Simulation summary

Ga8P7Sb in I-42m, #121, biaxially strained by +1.6% in the (001) plane, cell otherwise fixed; r2SCAN meta-GGA; calculated band gap 1.43 eV
W2RuCu in P4/mmm, #123; DFT (PBEsol); formation energy 0.19 eV per atom
TaCr5 in Cmmm, #65; PET-OMat-S (machine-learned potential); lowest optical phonon at the zone centre (negative if imaginary) 139.0 cm⁻¹
Mn3CuAl4 in Pmmm, #47, biaxially strained by +2.4% in the (001) plane, cell otherwise fixed; MS-B86bl; calculated band gap 0.00 eV